Within LAK, N substituting for O in a stack of orthorhombic Hf0.5Zr0.5O2 sandwiched between TiN(111) electrodes ((2 Hf, 1 Zr)-coordinated site in the orthorhombic Hf0.5Zr0.5O2 film, 8.8 Å off the outer plane of electrode atoms at interface no. 2, 6.3×10¹³ defects per cm²) (remark: one site in one model) is found to have a Bader charge transfer from defect to electrode, in electrons gained by the electrode of -0.02 and a charge state of the N atom by Bader charge partitioning of -1.75 e.
O interstitial in an Mo(110)-electroded amorphous Al2O3 stack (1.3 Å from the outermost atomic plane of the electrode at interface 2, 8.9×10¹³ cm⁻²) was studied in GGA-PBEsol (remark: one site in one model), where its Bader charge transfer from defect to electrode, in electrons gained by the electrode equals -0.93 and its charge state of the O atom by Bader charge partitioning equals -1.23 e.
Al-for-Hf substitution in a monoclinic HfO2(010) stack with TiN(001) electrodes on both sides (interface #1, 3.3 Å from the electrode's outermost atomic layer, in the monoclinic phase of HfO2, CN = 7 (O), 9.4×10¹³/cm²) was studied in LAK (remark: one site in one model), where its Bader charge transfer from defect to electrode, in electrons gained by the electrode equals -0.52 and its charge state of the Al atom by Bader charge partitioning equals 2.60 e.
Within LAK, C on O's site in a stack of amorphous HfO2 between Ru(0001) electrodes (1.3 Å from the electrode's outer plane at interface 1, at a site bonded to 3 Hf + 1 Ru, 10.5×10¹³ per cm²) (remark: one site in one model; the defect moves or rebonds away from this site; includes another atom's leaving its site) is found to have a Bader charge transfer from defect to electrode, in electrons gained by the electrode of -0.05 and a charge state of the C atom by Bader charge partitioning of -1.21 e.
H_O in the Mo(110)/a-SiO2/Mo(110) stack with 1.8 excess O per nm² (1.1 Å from the terminating plane of the electrode at interface 1, local bonding 2 Mo + 1 Si, density per area 8.9×10¹³ cm⁻²) was studied in r²SCAN (remark: one site in one model; the defect moves or rebonds away from this site), where its Bader charge transfer from defect to electrode, in electrons gained by the electrode equals -0.05, its shortest bond length of the H atom, to Mo equals 1.93 Å and its charge state of the H atom by Bader charge partitioning equals -0.47 e.
Within r²SCAN, the La-for-Hf substitution in a metal-insulator-metal structure of monoclinic HfO2(010) with W(110) contacts and 5.6 nm⁻² of excess O (2.7 Å from the electrode's outer plane at interface 1, at a site bonded to 6 O, 9.4×10¹³ per cm²) (remark: one site in one model) is found to have a Bader charge transfer from defect to electrode, in electrons gained by the electrode of -0.34, a shortest bond length of the La atom, to O of 2.21 Å and a charge state of the La atom by Bader charge partitioning of 2.02 e.
Within GGA-PBEsol, fluorine on oxygen's site in a stack of monoclinic HfO2(001) sandwiched between Ti3AlC(001) electrodes (2.7 Å from the terminating plane of the electrode at interface 1, local bonding 2 Hf + 1 Ti, density per area 7.5×10¹³ cm⁻²) (remark: one site in one model; the defect moves or rebonds away from this site) is found to have a Bader charge transfer from defect to electrode, in electrons gained by the electrode of 0.11 and a charge state of the F atom by Bader charge partitioning of -0.82 e.
Si_Al in an amorphous-Al2O3 stack between TaN(001) electrodes carrying 4.8×10¹⁴ additional O per cm² (2.9 Å from the electrode's outer plane at interface 1, at a site bonded to 4 O, 8.0×10¹³ per cm²) was studied in GGA-PBEsol (remark: one site in one model), where its Bader charge transfer from defect to electrode, in electrons gained by the electrode equals 0.38 and its charge state of the Si atom by Bader charge partitioning equals 3.20 e.
Cl on O's site in a stack of amorphous HfO2 and amorphous SiO2 between TiN(001) electrodes with 1.7 more O per nm² (site 2.4 Å from the electrode's outer plane (interface 1, amorphous HfO2), 2 Hf + 1 Ti neighbours, 8.6×10¹³ /cm²) was studied in HSE (remark: one site in one model), where its Bader charge transfer from defect to electrode, in electrons gained by the electrode equals 0.52 and its charge state of the Cl atom by Bader charge partitioning equals -0.70 e.
interstitial F in a stack of amorphous Al2O3 between Ru(0001) electrodes (2.2 Å from the electrode's outer plane at interface 1, 10.5×10¹³ per cm²) was studied in r²SCAN (remark: one site in one model), where its Bader charge transfer from defect to electrode, in electrons gained by the electrode equals -0.62, its shortest bond length of the F atom, to Al equals 1.76 Å and its charge state of the F atom by Bader charge partitioning equals -0.86 e.
Within HSE, oxygen vacancy in TaN(001)/a-SiO2/TaN(001) stack with 4.0 extra O atoms per nm² (in a-SiO2, 3.9 Å from the outermost atomic plane of the electrode at interface 2, coordinated by 2 Si, 8.0×10¹³ cm⁻²) (remark: one site in one model; unstable Bader basins) is found to have a Bader charge transfer from defect to electrode, in electrons gained by the electrode of -0.04.
Within HSE, F doping on the O site in an amorphous Al2O3 capacitor stack with Pt(111) electrodes on both sides (2.5 Å from the terminating plane of the electrode at interface 1, local bonding 2 Al + 1 Pt, density per area 9.9×10¹³ cm⁻²) (remark: one site in one model; run without spin) is found to have a Bader charge transfer from defect to electrode, in electrons gained by the electrode of 0.42 and a charge state of the F atom by Bader charge partitioning of -0.93 e.